DFT results

r²SCAN+rVV10 gives the reaction SiCl3* → SiCl2* + Cl* (decomposition of an adsorbed fragment; the group's Cl moves to a surface Si atom that is two bonds from its site, and its Si atom bonds to a surface Ge atom that is two bonds from its site) at the two atoms of one dimer (Si-SiCl3 and Si-Cl) on otherwise adsorbate-free Si₀.₅Ge₀.₅(001) 2×1 surface, epitaxially strained to Si (−2.0%) (lateral cell area of 2.36 nm²) (remark: one random arrangement of the alloy; the reference surface relaxed to a lower form) a d(Cl–Si) at the TS (bond formed) of 2.11 Å, a d(Si–Ge) at the TS (bond formed) of 3.65 Å, a R(Si-Cl) in the transition-state geometry, bond broken of 4.13 Å and a lower bound on the imaginary mode frequency at the first-order saddle point of 70 cm⁻¹. HSE06 hybrid DFT predicts that Ga-site Sn next to the F interstitial in IGZO (InGaZnO₄) (No. 10) (Ga and Zn ordered in rows, charge +1, spin 1/2, about Cs symmetry, nucleus: O with 1 Ga at 1.90 Å and 2 Zn at 1.99 Å, 2.22 Å from the atom with the most spin) has a ¹⁷O isotropic hyperfine coupling constant of -66.0 MHz, an electron–nuclear dipolar coupling constant T for ¹⁷O (A∥ = A_iso + 2T) of -71.9 MHz, an e²qQ/h for ¹⁷O of -5.74 MHz, a quadrupolar asymmetry parameter η_Q of 0.16, a spin-up minus spin-down electron count in the atom's Voronoi cell of 0.433 electrons and an atomic s spin population ρ_s (PAW sphere) of 0.011 electrons. GGA-PBEsol predicts that Mg-substituted wurtzite BeO (8.33% cation-site substitution) (zero stress, one Be₄₄Mg₄O₄₈ special quasirandom structure (SQS)) (remark: not checked against measurements) has an a-axis lattice constant of 2.746 Å and a c-axis lattice constant of 4.420 Å. ωB97M-V//r²SCAN+rVV10 predicts that the reaction O-H* + HfCp(NMe2)3 → O-Hf(C5H5)(NMe2)2* + HNMe2 (HfCp(NMe2)3 = (cyclopentadienyl)tris(dimethylamido)hafnium) at a full inhibitor layer of 1,3-dimethylimidazol-2-ylidene (bound by IMe + H* → C5H9N2*; 0.7 per nm²) on OH-terminated amorphous SiO₂ (4.1 OH nm⁻²) (slab cell with a surface area of 1.45 nm²) (remark: not checked against measurements; an unconfirmed saddle; one patch of a glass that a learned potential made; the slab has a lower form) has an energy of the transition state with respect to the separated reactants of -1.05 eV and an inhibitor-induced shift in transition-state energy (inhibited minus uninhibited surface, each at its best site) of 0.66 eV.